{"compound": "Sn2Ca3Sr3Si", "space_group": "P-62c", "method": "HSE06", "remark": "doubtful: it includes the strain energy of another functional's geometry", "enthalpy of mixing ΔH_mix from the P-62m end members SrCaSn and SrCaSi [meV atom⁻¹]": 3.377}